| formula | space group | functional | result |
|---|---|---|---|
| Ba<sub>2</sub>In<sub>2</sub>O<sub>5</sub> (barium indium oxide) | C2/m | r2SCAN | one-dimensional rms displacement of Ba atoms at 0 K 0.039 angstrom; one-dimensional rms displacement of In atoms at 0 K 0.034 angstrom; one-dimensional rms displacement of O atoms at 0 K 0.063 angstrom |
| Gd<sub>6</sub>BiO<sub>12</sub> | R-3 | r2SCAN | one-dimensional rms displacement of Gd atoms at 0 K 0.031 angstrom; one-dimensional rms displacement of Bi atoms at 0 K 0.026 angstrom; one-dimensional rms displacement of O atoms at 0 K 0.057 angstrom |
| Cu<sub>2</sub>InGaTe<sub>4</sub> | I-42m | r2SCAN+rVV10 | one-dimensional rms displacement of Cu atoms at 0 K 0.052 angstrom; one-dimensional rms displacement of In atoms at 0 K 0.042 angstrom; one-dimensional rms displacement of Ga atoms at 0 K 0.045 angstrom; one-dimensional rms displacement of Te atoms at 0 K 0.039 angstrom |
| BaLa2MnSe5 | I4/mcm | r2SCAN+rVV10 | one-dimensional rms displacement of Ba atoms at 0 K 0.045 angstrom; one-dimensional rms displacement of La atoms at 0 K 0.038 angstrom; one-dimensional rms displacement of Mn atoms at 0 K 0.047 angstrom; one-dimensional rms displacement of Se atoms at 0 K 0.047 angstrom |
| stillwellite-type BaBAsO<sub>5</sub> | - | r2SCAN | one-dimensional rms displacement of Ba atoms at 0 K 0.038 angstrom; one-dimensional rms displacement of B atoms at 0 K 0.052 angstrom; one-dimensional rms displacement of As atoms at 0 K 0.036 angstrom; one-dimensional rms displacement of O atoms at 0 K 0.062 angstrom |
| SrCa<sub>3</sub>Cu<sub>2</sub>O<sub>6</sub> | Cm | r2SCAN | one-dimensional rms displacement of Sr atoms at 0 K 0.037 angstrom; one-dimensional rms displacement of Ca atoms at 0 K 0.047 angstrom; one-dimensional rms displacement of Cu atoms at 0 K 0.038 angstrom; one-dimensional rms displacement of O atoms at 0 K 0.058 angstrom |
| NiMoO4 | Cmcm | r2SCAN+U | one-dimensional rms displacement of Ni atoms at 0 K 0.041 angstrom; one-dimensional rms displacement of Mo atoms at 0 K 0.034 angstrom; one-dimensional rms displacement of O atoms at 0 K 0.058 angstrom |
| Fe<sub>14</sub>O<sub>15</sub> | P-1 | r2SCAN+U | one-dimensional rms displacement of Fe atoms at 0 K 0.042 angstrom; one-dimensional rms displacement of O atoms at 0 K 0.055 angstrom |